r2SCAN meta-GGA run on PrNi4Cd (F-43m) finished: average Bader volume per Pr atom = 17.5 Å^3, average Bader volume per Ni atom = 13.6 Å^3, average Bader volume per Cd atom = 17.3 Å^3
r²SCAN+rVV10 run on C16H20CoO10 (P-1) finished: average Bader volume per Co atom = 9.2 Å^3, average Bader volume per H atom = 4.4 Å^3, average Bader volume per C atom = 9.1 Å^3, average Bader volume per O atom = 15.1 Å^3
r2SCAN meta-GGA run on La2NiPt3Zn4 (P-4m2) finished: average Bader volume per La atom = 21.1 Å^3, average Bader volume per Ni atom = 15.4 Å^3, average Bader volume per Pt atom = 24.7 Å^3, average Bader volume per Zn atom = 13.9 Å^3
r2SCAN meta-GGA run on Eu2(CN2)Br2 (C2/m) finished: average Bader volume per Eu atom = 20.5 Å^3, average Bader volume per C atom = 6.5 Å^3, average Bader volume per N atom = 17.6 Å^3, average Bader volume per Br atom = 36.6 Å^3
r2SCAN meta-GGA run on La2TiPd4Sb3 (P-4m2) finished: average Bader volume per La atom = 23.1 Å^3, average Bader volume per Ti atom = 13.2 Å^3, average Bader volume per Pd atom = 22.2 Å^3, average Bader volume per Sb atom = 24.5 Å^3
r²SCAN+U run on Sr3CoTi2O9 (P-3m1) finished: average Bader volume per Sr atom = 15.0 Å^3, average Bader volume per Co atom = 6.6 Å^3, average Bader volume per Ti atom = 6.6 Å^3, average Bader volume per O atom = 11.9 Å^3
r²SCAN+rVV10 run on Ca3Y4Te8 (C2/m) finished: average Bader volume per Ca atom = 14.2 Å^3, average Bader volume per Y atom = 17.0 Å^3, average Bader volume per Te atom = 45.5 Å^3
r2SCAN meta-GGA run on YCuP2 (Fmm2) finished: average Bader volume per Y atom = 14.3 Å^3, average Bader volume per Cu atom = 11.8 Å^3, average Bader volume per P atom = 21.0 Å^3